Crystal & Space group & Case & Method & Remark & d$_{NN}$(I–Ge) at q = -1 [Å] & Distance of the I atom from the lattice site, charge -1 [Å] \\
\hline
alpha-GeSe & Pnma & substitutional I impurity at the Se site & r2SCAN+rVV10 & this charge state isn't settled & 2.76 & 0.09 \\